First-principles data

Formula, Functional, Remark, Result
RhCp(CO)2 adsorbed on Rh(211), rev-vdW-DF2, a bond is so stretched that an adsorbate may be little more than its pieces, minimum Rh-Rh bond length between adsorbate and surface 2.66 Å; minimum bond length from adsorbed-species carbon to surface rhodium 1.99 Å; adsorbate Rh–H bond length 2.00 Å; length of the longest C-C bond within the adsorbed species 1.49 Å; adsorbate Rh–C bond length 2.00 Å; adsorbate C–O bond length 1.18 Å
Rh(C₂H₅)F₃ adsorbed on the Al/Rh-terminated RhAl(110) surface, rev-vdW-DF2, -, minimum Rh-Rh bond length between adsorbate and surface 2.52 Å; minimum bond length from adsorbed-species rhodium to surface aluminum 3.16 Å; minimum bond length from adsorbed-species fluorine to surface aluminum 1.76 Å; adsorbate Rh–C bond length 1.99 Å; internal C-C bond length of the adsorbate 1.51 Å; max. Rh-F bond length (adsorbate) 2.33 Å